Compound, System, Method, Remark, ΔEB(In 3d) with respect to the pristine-film In average [eV]
amorphous InGaZnO₄ cooled from the melt at 270 K/ps, "In atom (with a share of the trapped electrons; neighbours O at 2.17, 2.25 and 2.48 Å; nearest metal Zn at 2.65 Å; 3.49 Å from the defect) at interstitial H (charge -1; as a hydroxyl; nearest metals Ga at 2.5 Å, Zn at 2.6 Å, Zn at 2.7 Å, In at 2.7 Å and Zn at 2.8 Å)", HSE06 ΔSCF on r2SCAN geometries, "not checked against measurements; a learned potential made the glass; it may ionize in a larger cell; metals trap two of the electrons, and in HSE06 such forms are almost never as stable as charge +1; includes a lasting rearrangement of the glass; without the cell's charged background, about 0.2 eV higher per unit of positive charge", -0.33